Computed values

Compound, Case, Functional, Remark, Result
bare Cu2O(111) surface, "ordered monolayer of the thiol C7H8S (R-SH → RS* + H*, R = benzyl, H* on a surface anion), molecules packed at 3.23 per nm², 1 to a cell", BEEF-vdW on rev-vdW-DF2 geometries, not checked against measurements; a non-stoichiometric surface may be more stable; includes a rearrangement of the surface, "reaction energy per molecule (from the uncoated surface and the gas, negative if favourable) -1.78 eV"
bare Cu(100), "ordered monolayer of the thiol C10H5F17S (R-SH → RS* + ½ H2, R = 1H,1H,2H,2H-perfluorodecyl), 2.63 molecules per nm², 1 per cell", BEEF-vdW on rev-vdW-DF2 geometries, not checked against measurements; without the metal adatoms that real thiolates bind, "reaction energy per molecule (from the uncoated surface and the gas, negative if favourable) -1.86 eV"
clean Co(0001), "ordered monolayer of the thiol C11H24S (R-SH → RS* + ½ H2, R = undecyl), molecules packed at 3.81 per nm², 1 to a cell", optB88-vdW on rev-vdW-DF2 geometries, not checked against measurements, "reaction energy per molecule (from the uncoated surface and the gas, negative if favourable) -2.84 eV"
clean W(110), "ordered monolayer of the carboxylic acid C9H18O2 (R-COOH → RCOO* + ½ H2, R = octyl), molecules packed at 4.04 per nm², 2 to a cell", BEEF-vdW on rev-vdW-DF2 geometries, "not checked against measurements; a carboxylate has bent over, and binds through its carbon too", "reaction energy per molecule (from the uncoated surface and the gas, negative if favourable) -2.20 eV"
bare m-WO3(001) surface, "ordered monolayer of the carboxylic acid C5H10O2 (R-COOH → RCOO* + H*, R = butyl, H* on a surface anion), molecules packed at 1.84 per nm², 1 to a cell", BEEF-vdW on rev-vdW-DF2 geometries, "not checked against measurements; protons moved, so the layer isn't quite the equation's product", "reaction energy per molecule (from the uncoated surface and the gas, negative if favourable) -1.12 eV"
bare TiN(100), "ordered monolayer of the carboxylic acid C5H10O2 (R-COOH → RCOO* + ½ H2, R = butyl), 4.48 molecules per nm², 2 per cell", r2SCAN+rVV10 on rev-vdW-DF2 geometries, not checked against measurements, "reaction energy per molecule (from the uncoated surface and the gas, negative if favourable) -2.82 eV; work function of the uncoated surface 2.79 eV"
clean Mo(110), "ordered monolayer of the phosphonic acid C4H11O3P (R-PO(OH)2 → RPO3* + H2, R = butyl), molecules packed at 3.58 per nm², 1 to a cell", BEEF-vdW on rev-vdW-DF2 geometries, not checked against measurements, "reaction energy per molecule (from the uncoated surface and the gas, negative if favourable) -3.23 eV; work function of the uncoated surface 4.79 eV"
α-quartz SiO2(0001) with 9.7 geminal silanols per nm², "ordered monolayer of the aminosilane C10H17NSi (O-H* + R-SiMe2(NMe2) → O-SiMe2R* + HNMe2, R = phenyl), 1.95 molecules per nm², 2 per cell", r2SCAN+rVV10 on rev-vdW-DF2 geometries, not checked against measurements, "reaction energy per molecule (from the uncoated surface and the gas, negative if favourable) -0.94 eV"
clean Pt(111), "ordered monolayer of the thiol C11H24S (R-SH → RS* + ½ H2, R = undecyl), molecules packed at 5 per nm², 1 to a cell", BEEF-vdW on rev-vdW-DF2 geometries, not checked against measurements, "reaction energy per molecule (from the uncoated surface and the gas, negative if favourable) -1.53 eV; work function of the uncoated surface 5.92 eV"
clean Ru(0001), "ordered monolayer of the alcohol C18H38O (R-OH → RO* + ½ H2, R = octadecyl), molecules packed at 4.54 per nm², 2 to a cell", rev-vdW-DF2, not checked against measurements, "reaction energy per molecule (from the uncoated surface and the gas, negative if favourable) -2.22 eV; reaction energy per area (from the uncoated surface and the gas, negative if favourable) -10.1 eV/nm²; work function of the uncoated surface 5.37 eV"
bare m-HfO2(001) surface, "ordered monolayer of the thiol C12H23F3S (R-SH → RS* + H*, R = 12,12,12-trifluorododecyl, H* on a surface anion), molecules packed at 3.79 per nm², 1 to a cell", rev-vdW-DF2, not checked against measurements, "reaction energy per molecule (from the uncoated surface and the gas, negative if favourable) -2.43 eV; reaction energy per area (from the uncoated surface and the gas, negative if favourable) -9.2 eV/nm²"
bare Ag(111), "ordered monolayer of the thiol C6H6S (R-SH → RS* + ½ H2, R = phenyl), 3.47 molecules per nm², 1 per cell", optB88-vdW on rev-vdW-DF2 geometries, not checked against measurements; without the metal adatoms that real thiolates bind, "reaction energy per molecule (from the uncoated surface and the gas, negative if favourable) -1.13 eV"
bare rutile TiO2(110), "ordered monolayer of the thiol C4H10S (R-SH → RS* + H*, R = butyl, H* on a surface anion), 5.23 molecules per nm², 2 per cell", rev-vdW-DF2, "not checked against measurements; sensitive to the slab's thickness; not every molecule is bonded to the surface; protons moved, so the layer isn't quite the equation's product", "reaction energy per molecule (from the uncoated surface and the gas, negative if favourable) -0.85 eV; reaction energy per area (from the uncoated surface and the gas, negative if favourable) -4.5 eV/nm²"
clean Au(111), "ordered monolayer of the thiol C18H38S (R-SH → RS* + ½ H2, R = octadecyl), molecules packed at 4.58 per nm², 1 to a cell", r2SCAN+rVV10 on rev-vdW-DF2 geometries, not checked against measurements; without the metal adatoms that real thiolates bind; without the herringbone reconstruction, "reaction energy per molecule (from the uncoated surface and the gas, negative if favourable) -2.11 eV"
hydroxylated (0001) surface of α-Al2O3 with a bridging OH coverage of 15.3 per nm², "ordered monolayer of the aminosilane C15H35NSi (O-H* + R-SiMe2(NMe2) → O-SiMe2R* + HNMe2, R = undecyl), molecules packed at 3.41 per nm², 2 to a cell", rev-vdW-DF2, not checked against measurements, "reaction energy per molecule (from the uncoated surface and the gas, negative if favourable) -0.19 eV; reaction energy per area (from the uncoated surface and the gas, negative if favourable) -0.6 eV/nm²"
bare monoclinic ZrO2(-111), "ordered monolayer of the phosphonic acid C10H6F17O3P (R-PO(OH)2 → RPO3H* + H*, R = 1H,1H,2H,2H-perfluorodecyl, H* on a surface anion), 3.38 molecules per nm², 3 per cell", optB88-vdW on rev-vdW-DF2 geometries, "not checked against measurements; protons moved, so the layer isn't quite the equation's product", "reaction energy per molecule (from the uncoated surface and the gas, negative if favourable) -4.17 eV"